Computed values

formula, theory, remark, hole barrier from the film into the substrate [eV], electron barrier from the substrate into the film [eV]
P-4m2 CdZnTe2(112) [zincblende (110)] on Ia-3 Dy2O3(110), r²SCAN+rVV10 with HSE06 band edges, 4f levels left out, 2.23, -1.73
Fm-3m ZrO2(110) on Fd-3m C(110), r²SCAN+rVV10 with HSE06 band edges, -, -3.09, -3.40
silver metagermanate (011)/magnesium fluoride (100), r²SCAN+rVV10 with HSE06 band edges, -, 3.78, -4.61
"AlGaAs2(112) [zincblende (110)]/Ga2AsP(100) [zincblende (110)], coincidence cell 2", r²SCAN+rVV10 with dielectric-dependent hybrid r²SCAN band edges, not checked against measurements, -0.07, -0.06